DFT results

Q: What does HSE give for ZrAuAl2 (Cmcm)?
A: The DOS within ~0.2 eV of EF is 0.475 states/eV per atom.

Task: estimate the HSE06+D3 result for a 2D form of Po₂Bi₂S (R3̄m, #166) (N = 2 layers).
Answer: average nearest-neighbor distance 3.040 Å, thickness d from the bottommost to the topmost atom 17.25 Å and average layer-to-layer distance 10.16 Å